Simulation summary

- Ag1 Bi1 O1 Se1 in P4/nmm: hybrid DFT (HSE06) magnetic moment per atom 0.00 μ_B/atom
- Bi1 C1 Ho2 in P63/mmc: PBEsol, quasi-harmonic to first order mean linear thermal expansivity at 300 K calculated with the PBEsol functional 13.8 10⁻⁶/K, PBEsol mean coefficient of linear thermal expansion (CLTE) between 300 and 1000 K 14.4 10⁻⁶/K, thermodynamic Gruneisen parameter γth from PBEsol at T = 300 K 2.04, (∂P/∂T)_V at 300 K from PBEsol 3.59 MPa/K